DFT results

| crystal | symmetry | system | functional | DOS near EF (about ±0.4 eV) [states/eV per atom] |
|---|---|---|---|---|
| Ni3PtSi4 | No. 6 | -2.4% (001) biaxial strain | PBE | 0.303 |